Simulation summary

compound & case & method & remark & result \\
\hline
an Al dangling bond (backed by three N) with Zn in place of the Al near the interface of Si3N4 on the polar faces of Al0.25Ga0.75N & 0.7 Å into the Al0.25Ga0.75N from interface 1, the metal face, (0001), of Al0.25Ga0.75N against Si3N4 & hybrid DFT (HSE06) & one site in one model; shallow levels aren't counted & defect charge q stable over the whole Al$_{0.25}$Ga$_{0.75}$N bandgap 0.00 e \\
amorphous In-Ga mixed oxide with a molar In-to-Ga ratio of 1:5 & Ga atom (with a share of the trapped electrons; neighbours O at 1.89, 1.90 and 1.93 Å; nearest metal Ga at 2.56 Å; 1.77 Å from the defect) at an O vacancy (charge 0; the missing O was bonded to 3 Ga; nearest metals Ga at 1.5 Å, Ga at 1.8 Å, Ga at 2.4 Å, Ga at 2.9 Å and In at 3.6 Å) & r2SCAN ΔSCF & not checked against measurements; a learned potential made the glass & Ga 2p XPS binding energy shift vs. the mean over Ga atoms in the defect-free film -0.66 eV \\